DFT results

H-capped silicon (100)-(2×1) surface, one H on each atom of the dimers, reaction Si-H* + HfCl4 → Si-HfCl3* + HCl, supercell area of 1.18 nm² by ωB97M-V//r2SCAN+rVV10 (remark: r2SCAN+rVV10 missed its lab check on barriers) => activation barrier from the adsorbed state 1.85 eV, energy of the transition state with respect to the separated reactants 1.26 eV